Calculated properties

At the optB88-vdW level, the (10-11) surface of BaCa2P2 (P-3m1) (14.5 Å film) shows a VBM depth below vacuum of 3.40 eV. At the DFT-LDA level, a free-standing 2D crystal of Mo₂SSeTe₂ (Cm, monoclinic) (layer number N = 1) (remark: doubtful) shows a VBM depth below vacuum of 5.37 eV. According to DFT (PBEsol), the (11-20) surface of CsScS2 (P63/mmc) (3.8 Å film) has a VBM depth below vacuum of 5.03 eV. According to DFT (PBEsol), a (110) slab of lanthanum copper oxide La₃CuO₆ (around 10 Å in thickness, indices relative to the ordered structure's axes, outermost O exchanged for Se) has a VBM depth below vacuum of 5.55 eV.